Computed values

- amorphous oxide of In and Zn in the atomic ratio 5:1, In atom (bonded to 6 O at 2.02 to 2.62 Å), non-defective cell, melt-quench realization 3: HSE06 on r2SCAN geometries (remark: such values missed their lab check, which had only other elements; a learned potential made the glass) C_Q (e²qQ/h) of ¹¹⁵In -358 MHz
- amorphous oxide of In and Zn in the atomic ratio 2:1, In atom (bonded to 6 O; 2.86 Å from the defect) at interstitial H (charge +1; as a hydroxyl; nearest metals Zn at 2.4 Å, In at 2.6 Å, In at 2.8 Å, In at 2.9 Å and In at 3.0 Å): HSE06 on r2SCAN geometries (remark: such values missed their lab check, which had only other elements; a learned potential made the glass; the structure isn't a minimum in HSE06) C_Q (e²qQ/h) of ¹¹⁵In -190 MHz
- amorphous oxide of In and Ga in the atomic ratio 2:1, In atom (bonded to 6 O; 3.85 Å from the defect) at an O vacancy (charge +2; the missing O was bonded to 4 In; nearest metals In at 2.3 Å, In at 2.4 Å, In at 2.5 Å, In at 2.8 Å and In at 3.0 Å): DFT-r2SCAN (remark: such values missed their lab check, which had only other elements; a learned potential made the glass; the sign means little, as η is near 1) C_Q (e²qQ/h) of ¹¹⁵In -260 MHz, EFG asymmetry parameter η 0.94